We ran optB88-vdW on ordered PtSSe0.5Te0.5 (Pm) and found that its ΔEf is -0.4 eV atom⁻¹. When Zn2SeCl2 (P-3m1) is calculated with rVV10, the ΔEf is -0.9 eV atom⁻¹. We ran GGA-PBEsol on HfTi2AlC4 (Pmmm) and found that its ΔEf is -0.5 eV atom⁻¹. When LaZrPt2Ge2 (P-3m1) is calculated with MS-B86bl, the ΔEf is -1.1 eV atom⁻¹. We ran PET-MAD-S 1.6 (machine-learned potential) on MgSnF6 (Fm-3m) and found that its ΔEf is -3.2 eV atom⁻¹. When TaRu3B (Pm-3m) is calculated with HSE (remark: doubtful: it includes the strain energy of another functional's geometry), the ΔEf is -0.5 eV atom⁻¹. When V2ZrN3 (P4/mmm) is calculated with GGA-PBEsol, the ΔEf is -1.3 eV atom⁻¹. When InZn2HfLi2 (I4/mmm) is calculated with r²SCAN, the ΔEf is -0.2 eV atom⁻¹. When InGa2AlSb4 (P3m1) is calculated with PBEsol+D3 (remark: doubtful: it includes the strain energy of another functional's geometry), the ΔEf is -0.1 eV atom⁻¹. We ran SevenNet-0 (machine-learned potential) on Sr2PdGa3 (P-6m2) and found that its ΔEf is -0.6 eV atom⁻¹. We ran GGA-PBEsol on Pb4S2SeTe (Cm) and found that its ΔEf is -0.4 eV atom⁻¹. When AgLaMgCa (P4mm) is calculated with HSE, the ΔEf is -0.2 eV atom⁻¹. We ran r2SCAN+rVV10 on AgAuTi4 (Cmmm) and found that its ΔEf is -0.2 eV atom⁻¹. We ran HSE on AlHf2 (I4/mcm) and found that its ΔEf is -0.3 eV atom⁻¹. We ran PET-OMat-S (machine-learned potential) on AgCuHgSiTe4 (I-4) and found that its ΔEf is -0.1 eV atom⁻¹. When ordered Cd0.2Hg0.4Zn0.4S (R3m) is calculated with HSE, the ΔEf is -0.6 eV atom⁻¹. When YSi2Ge2 (P-3m1) is calculated with HSE (remark: doubtful: it includes the strain energy of another functional's geometry), the ΔEf is -0.1 eV atom⁻¹. When Sb2O3 (Pccn) is calculated with MACE-MPA-0 (machine-learned potential), the ΔEf is -1.5 eV atom⁻¹. In the lab, it shows a formation enthalpy of -705 kJ/mol (orthorhombic, 298 K). We ran MS0 on AgHg2AlSe2S2 (Cm) and found that its ΔEf is -0.4 eV atom⁻¹. When ZrMgF6 (C2/m) is calculated with GGA-PBEsol, the ΔEf is -3.7 eV atom⁻¹. We ran r²SCAN on SnMgN2 (I-42d) (remark: doubtful: two programs disagree under PBEsol) and found that its ΔEf is -0.5 eV atom⁻¹. We ran GGA-PBEsol on Nb2Cu3O8 (P-1) (remark: not the ground state) and found that its ΔEf is -1.7 eV atom⁻¹. We ran GGA-PBEsol on ZnRbP (P-6m2) and found that its ΔEf is -0.4 eV atom⁻¹. When AlLi2CaS4 (I-42m) is calculated with r²SCAN, the ΔEf is -1.5 eV atom⁻¹. We ran optB86b-vdW on Zr2Ge (I4/mcm) and found that its ΔEf is -0.8 eV atom⁻¹. We ran PBEsol+D3(BJ)-ATM on Be3CdS3Se (Pmm2) and found that its ΔEf is -0.9 eV atom⁻¹. When VTiC (Cm) is calculated with OFR2 (remark: doubtful: it includes the strain energy of another functional's geometry), the ΔEf is -0.6 eV atom⁻¹. When Al2CuTa (P4/mmm) is calculated with LDA, the ΔEf is -0.3 eV atom⁻¹. We ran LDA on ordered Cd0.25Zn0.75S0.75Te0.25 (P3m1) and found that its ΔEf is -0.6 eV atom⁻¹. When Zn3Pt2Sr (P6/mmm) is calculated with HSE, the ΔEf is -0.7 eV atom⁻¹. We ran optPBE-vdW on Cu2Al2SO3 (Cm) and found that its ΔEf is -1.8 eV atom⁻¹. When GdTeCl (P4/nmm) is calculated with r²SCAN, the ΔEf is -2.1 eV atom⁻¹.